First-principles data

fragmentation of gaseous GaF2I⁺ to GaF2⁺ and a neutral I atom | ωB97M-V//ωB97X-D3(BJ) (remark: not checked against measurements) | 0 K dissociation energy 1.79 eV
Al2La (space group Fd-3m), Al vacancy (V_Al) | PBEsol + dilute-defect thermodynamics (remark: not checked against measurements) | low-temperature effective formation energy at exact stoichiometry 1.48 eV